DFT results

When the (10-17) surface of Li4Mo3CrSi4B4P16 (R3m) (no spin) is calculated with r²SCAN (remark: may be polar), the surface energy per unit area is 1.20 J/m².

When KGaAs4 (Pnma) (temperature: 900, bands: hse06, carriers: holes, doping: 19) is calculated with AMSET without the carriers' screening of phonons (r²SCAN's bands fitted to HSE06's, with spin-orbit coupling), the p-type Seebeck coefficient S (10¹⁹ cm⁻³, 900 K, AMSET) is 472 μV K⁻¹, the p-type PF_max (AMSET, 900 K) is 13.9 μW/(cm K²), the maximum p-type power factor along the best axis at 900 K from AMSET is 38.7 μW/(cm K²), the thermoelectric power factor (PF) anisotropy ratio, best/worst axis, with hole doping optimized for the best axis (AMSET, T = 900 K) is 21.3 and the peak p-type ZT at 900 K with an assumed lattice thermal conductivity is 0.73.